First-principles data

r²SCAN run on Rh (Fm-3m), uniaxial strain ⊥ (110), zero transverse strain (remark: run without spin, though a magnetic state lies lower at the highest stress; past the first instability in r2SCAN) finished: distance between the Rh-Rh neighbours that the load stretches most (at 30% tensile strain) = 3.493 Å, distance between the Rh-Rh neighbours that the load stretches most (at 33% tensile strain) = 3.574 Å, distance between the Rh-Rh neighbours that the load stretches most (at 36% tensile strain) = 3.655 Å, distance between the Rh-Rh neighbours that the load stretches most (at 39% tensile strain) = 3.735 Å, distance between the Rh-Rh neighbours that the load stretches most (at 42% tensile strain) = 3.816 Å, distance between the Rh-Rh neighbours that the load stretches most (at 45% tensile strain) = 3.896 Å